Calculated properties

Q: What does PET-OMat-S (machine-learned potential) give for β-WB (Cmcm) (+0.8% uniaxial strain along [010])?
A: The energy relative to the unstrained cell is 0.616 meV/atom and the uniaxial stress, positive in tension is 2.368 GPa.